{"compound": "scandium dioxide", "space_group": "C2/m", "method": "DFT (r2SCAN)", "minimum nearest-neighbour distance for Sc [angstrom]": 2.111}